DFT results

According to DFT (r2SCAN), Nb2Zr3Ge3B in P6_3/mcm has a mass per unit volume of 7.56 g/cm^3, a formation energy ΔE_cp relative to the most competing phases of 15 meV/atom, an atomisation energy per atom of 6.17 eV atom⁻¹ and a DOS(E_F) of 0.32 per eV per atom. In the lab, Mg3BN3 (P63/mmc) shows a density of 2.4 g/cm³ (hexagonal, Mg3BN3(I), low-pressure phase, calculated from lattice parameters). At the DFT (r2SCAN) level, Mg3BN3 (magnesium boronitride) in P6_3/mmc shows a mass per unit volume of 2.41 g/cm^3, a formation energy ΔE_cp relative to the most competing phases of 16 meV/atom and an atomisation energy per atom of 4.71 eV atom⁻¹. According to DFT (PBE), TiV in Fd-3m has a mass per unit volume of 5.35 g/cm^3, a formation energy ΔE_cp relative to the most competing phases of 101 meV/atom, an atomisation energy per atom of 5.23 eV atom⁻¹ and a DOS(E_F) of 1.69 per eV per atom. At the DFT (PBE) level, EuRe4Si2 (europium rhenium silicide) in Cmmm shows a mass per unit volume of 13.17 g/cm^3, a formation energy ΔE_cp relative to the most competing phases of -33 meV/atom, an atomisation energy per atom of 6.39 eV atom⁻¹ and a DOS(E_F) of 0.80 per eV per atom. In the lab, HfBr4 (Pa-3) shows a cohesive energy of 3.92 eV per atom (heats of formation). In the lab, HfBr4 (cubic, Pa-3) shows a density of 4.9 g/cm³ (298 K). At the DFT (PBE) level, HfBr4 in P2/c (no spin) shows a mass per unit volume of 3.96 g/cm^3 and an atomisation energy per atom of 3.80 eV atom⁻¹. According to DFT (r2SCAN), TaCo2B3 (tantalum cobalt boride) in P6/mmm has a mass per unit volume of 10.20 g/cm^3, a formation energy ΔE_cp relative to the most competing phases of 390 meV/atom, an atomisation energy per atom of 6.12 eV atom⁻¹ and a DOS(E_F) of 0.50 per eV per atom. At the r²SCAN+U level, Rb2CdFeF6 in Immm shows a mass per unit volume of 4.76 g/cm^3 and a formation energy ΔE_cp relative to the most competing phases of 0 meV/atom. According to DFT (r2SCAN), NaSr3TaO6 (sodium strontium tantalum oxide) in R-3c has a mass per unit volume of 5.83 g/cm^3, a formation energy ΔE_cp relative to the most competing phases of -42 meV/atom and an atomisation energy per atom of 5.91 eV atom⁻¹. According to DFT (r2SCAN), GeReF8 in C222_1 has a mass per unit volume of 4.38 g/cm^3, a formation energy ΔE_cp relative to the most competing phases of 48 meV/atom and an atomisation energy per atom of 4.17 eV atom⁻¹. According to r²SCAN+U, Cu2Mg3Co5O10 in P-1 has a mass per unit volume of 5.69 g/cm^3 and a formation energy ΔE_cp relative to the most competing phases of 49 meV/atom. At the r²SCAN+rVV10 level, Cs2TlSrBr5 (cesium thallium strontium bromide) in Cmc2_1 shows a mass per unit volume of 4.38 g/cm^3, a formation energy ΔE_cp relative to the most competing phases of 48 meV/atom and an atomisation energy per atom of 3.37 eV atom⁻¹. In experiments on LaBO3 (high-temperature monoclinic, P21/m), the density is 5.06 g/cm³ (directly measured density). According to DFT (r2SCAN), LaBO3 (lanthanum orthoborate) in R-3c has a mass per unit volume of 4.69 g/cm^3, a formation energy ΔE_cp relative to the most competing phases of 67 meV/atom and an atomisation energy per atom of 7.00 eV atom⁻¹.